Computed values

Crystal	Space group	Method	Atomic volume [A^3/atom]
CaAsH	P21/m	r2SCAN	19.1